First-principles data

Formula	Symmetry	System	Functional	Remark	Result
O₈P₂SrV	C2/m	(101) facet, terminated by 2 O over 2 O and P, from the bulk band edges	r²SCAN+U	-	IP 7.2 eV
Na2NbO2(AsO4)	C2/c	(110) surface, ending in 2 O over Na, from the bulk band edges	r²SCAN	-	IP 7.4 eV
CaVₓSn₁₋ₓO₃ (x = 0.875)	Pnma	random alloy	HSE06	-	theoretical band gap 1.9 eV
Al₇N₈Y	Cm	Mg-on-Y substitution (Mg_Y)	DD-RSH-CAM	further charges may be stable	charge-state transition level (0/-1) referenced to the VBM 1.28 eV; charge-state transition level (0/-1) under the CBM 3.94 eV
Cl₂O₂U	Pnma	interstitial H atom (Hᵢ)	r²SCAN with HSE06 band edges	-	charge-state transition level (+1/0) referenced to the VBM 1.63 eV; charge-state transition level (+1/0) under the CBM 1.80 eV
Ag₂Se₂SnTe	Cmc2₁	F-on-Te substitution (F_Te), in the growth that favours it most	r²SCAN+rVV10 with HSE06 band edges	-	energy of defect formation with the Fermi level at the gap centre 1.43 eV
L12 Ir₃Zr	-	(100) facet, terminated by ZrIr over 2 Ir	r²SCAN	-	work function φ 4.7 eV
Au₂V₃	I4/mmm	(101) facet, terminated by half a plane of Au over V	r²SCAN	-	work function φ 4.0 eV
V3S	P42/nbc	dilute Si solute	r²SCAN	it replaces S; with a chemical potential of -2.64 eV for the replaced atom	heat of solution with respect to the pure elemental solute -2.04 eV
MnO₇TeV₂	P1̄	Mn and V on each other's sites, charge: 0	r²SCAN+U	-	defect formation energy E_form of a closely spaced antisite pair 1.00 eV
alpha-quartz O₂Si	-	As–C defect pair (As_Si–C_Si)	HSE06	-	binding energy Eb (isolated defects minus complex) for p-type limit, EF = Ev -0.40 eV; binding energy Eb (isolated defects minus complex) for neutral defects 0.65 eV
Ca3SiO	Pnma	neutral Si vacancy, Si-rich	r²SCAN	-	formation enthalpy 3.0 eV
Co₄ZnZr	F4̄3m	(110) facet, terminated by half a plane of Co over ZrCo₂Zn	r²SCAN	-	surface relaxation Δz of the outer Co atoms (relative to the slab center, outward positive) -0.14 angstrom
CdCsErTe₃	#63	Fe substitutional on Er	r²SCAN+rVV10 with HSE06 band edges	-	unpaired electron count excluding 4f shells at charge -1 4; unpaired electron count excluding 4f shells at charge -2 3
AgAlO2	P63/mmc	-	r²SCAN with HSE06 band edges	-	p-type Fermi-level pinning energy relative to the valence band maximum -0.63 eV; n-type Fermi-level limit below the conduction band edge 0.56 eV
O₃Y₂	-	Clᵢ diffusion, bixbyite, singly negative	r²SCAN	this method missed its lab check	energy barrier for migration in three dimensions 1.96 eV
ordered Sn₀.₇₅Ge₀.₂₅O₂	Immm	Al-on-Ge substitution (Al_Ge)	r²SCAN with HSE06 band edges	further charges may be stable	number of unpaired spins in charge state 0 1; number of unpaired spins in charge state -1 0.00
beta-Ga₂O₃	C2/m	Ga-site vacancy (V_Ga), site 4i at 0.09 0 0.29	r²SCAN with HSE06 band edges	further charges may be stable	charge-state transition level (+3/+2) referenced to the VBM 0.60 eV; charge-state transition level (+3/+2) under the CBM 3.58 eV; charge-state transition level (+2/+1) referenced to the VBM 1.23 eV; charge-state transition level (+2/+1) under the CBM 2.95 eV; charge-state transition level (+1/-2) referenced to the VBM 1.79 eV; charge-state transition level (+1/-2) under the CBM 2.39 eV
In₂SeTe₃Zn	P1	Li-on-Zn substitution (Li_Zn), in the growth that favours it most	r²SCAN+rVV10 with HSE06 band edges	-	energy of defect formation with the Fermi level at the gap centre 0.32 eV
FeNi₂Se₄	C2/m	(100) facet, terminated by Ni over Se	r²SCAN	-	surface energy γ 0.4 J/m^2
YTiₓAl₁₋ₓO₃ (x = 0.25)	Pnma	random alloy	r²SCAN+U	-	formation enthalpy -3.7 eV per atom
CN₃O₃Sc₈	R3̄m	(101̄1) facet, terminated by O₂N over 4 Sc	r²SCAN	-	work function φ 5.4 eV
AlHf₂Si₂	Immm	dilute B-on-Si substitution (B_Si)	r²SCAN	-	enthalpy of solution at saturation 0.99 eV; solute misfit volume -8.2 Å³ per solute atom
monoclinic O₂Zr	-	Mg–H defect pair (Mg_Zr–Hᵢ)	PBE0	-	binding energy Eb (isolated defects minus complex) for (Mg_Zr–Hᵢ)⁻¹ from Mg_Zr⁻² + Hᵢ⁺¹ 0.95 eV; binding energy Eb (isolated defects minus complex) for (Mg_Zr–Hᵢ)⁻³ from Mg_Zr⁻² + Hᵢ⁻¹ -0.18 eV